First-principles data

1. ZnCdO2 in P-6m2: HSE12s (remark: doubtful: the cell and its end members may not have kept one structure) excess enthalpy over a mechanical mixture of P63/mmc CdO and P63/mmc ZnO 125.1 meV/atom